DFT results

Formula  Space group  Case  Theory  Result
NbCo3  -  (0001) film, about 14 Å thick  vdW-DF2  density of states N(E) averaged over approximately E_F ± 0.2 eV 1.090 states/eV per atom; spin polarisation near the Fermi level -21.60 %; highest spin magnetic moment among all atomic sites 0.848 μ_B
ordered InP0.5Sb0.5 (010)  P2_1/m  film 11.0 angstroms in thickness  DFT-r2SCAN  density of states N(E) averaged over approximately E_F ± 0.2 eV 0.379 states/eV per atom